First-principles data

r2SCAN predicts that an O vacancy with 2 added H near the a-SiO₂/a-InGaZnO₄ interface (model 2) (a-SiO₂ side of interface 2, d = 0.5 Å) (remark: one site in one model; includes a wider rearrangement of the stack; the passivant doesn't stay bonded at the defect; binding against interstitial H probably comes from the glass's unlike sites, not an attraction; not checked against measurements) has a H binding energy, positive when bound, referenced to 2 separate H_i 5.0 Å into a-SiO₂, EF at mid-gap of a-InGaZnO₄ of 0.80 eV.